{"compound": "CdP2Si", "space_group": "I-42d", "method": "DD-r2SCANH with spin-orbit coupling", "excess of the least direct gap over the band gap by DD-r2SCANH [eV]": 0.00}
{"compound": "KMn2H5", "space_group": "P-62m", "method": "DFT-r2SCAN", "volume [Å³ per atom]": 12.0}
{"compound": "Li2ZnSi (lithium zinc silicide)", "space_group": "P63/mmc", "method": "DFT-r2SCAN", "bulk modulus [GPa]": 50}
{"compound": "Na-Au-Bi compound Na2AuBi", "space_group": "P41212", "method": "r2SCAN+rVV10", "density [g/cm³]": 5.75, "energy above competing phases [meV/atom]": 170, "cohesive energy [eV/atom]": 2.40, "states at Fermi level [per eV per atom]": 0.01}
{"compound": "Gd2Au3Bi3", "space_group": "Imm2", "method": "DFT-r2SCAN", "formation energy [eV per atom]": -0.59}
{"compound": "AlB2-type TaB2", "space_group": "P6/mmm", "system": "compare: mixture", "method": "LDA against the same mixture", "energy in LDA above the mixture of its competing phases [meV per atom]": 29}
{"compound": "KCu4S4 (potassium copper sulfide)", "space_group": "Cmmm", "method": "r2SCAN+rVV10", "magnetic moment [μB per atom]": 0.00}
{"compound": "InGa2Al2As5 (indium gallium aluminum arsenide)", "space_group": "C2", "method": "DFT-HSE06", "theoretical band gap [eV]": 1.81}
{"compound": "Bi2GeO5", "space_group": "Cmc21", "method": "DFT-HSE06", "theoretical band gap [eV]": 3.76, "experiment": "Bi2GeO5 (orthorhombic, Cmc21): optical gap 3.35 eV (powder, nanostructure, from absorption edge near 370 nm, nanosheet microflowers, UV-vis diffuse reflectance)"}
{"compound": "Cs2AlH2(BH4)", "space_group": "Cmcm", "system": "gap: HSE06, wavelength: 589, thickness: 500", "method": "DFT-r2SCAN", "theoretical Kane energy of the transition across the least direct gap [eV]": 3.33}
{"compound": "Ce2RuIr3", "space_group": "R-3m", "system": "no spin", "method": "DFT-r2SCAN", "bulk modulus [GPa]": 202}
{"compound": "YScSi2 (yttrium scandium silicide)", "space_group": "Amm2", "method": "DFT-r2SCAN", "density [g/cm³]": 3.95, "energy above competing phases [meV/atom]": 32, "cohesive energy [eV/atom]": 5.22, "states at Fermi level [per eV per atom]": 0.50}
{"compound": "PbS (lead sulfide)", "space_group": "Pnma", "method": "DFT-HSE06", "theoretical least direct gap [eV]": 1.75, "experiment": "PbS (rocksalt, Fm-3m): smallest direct gap 0.41 eV (300 K)"}
{"compound": "LuMnCo4", "space_group": "P63mc", "method": "DFT-r2SCAN", "formation energy [eV per atom]": -0.19}
{"compound": "NaFe2OsO6 (sodium iron osmium oxide)", "space_group": "R3", "method": "DFT-r2SCAN", "density [g/cm³]": 6.60, "energy above competing phases [meV/atom]": 60, "cohesive energy [eV/atom]": 5.06}
{"compound": "PbFCl-type ClLaO", "method": "DFT-HSE06", "formation energy [eV per atom]": -3.33, "experiment": "formation enthalpy -1011 kJ/mol"}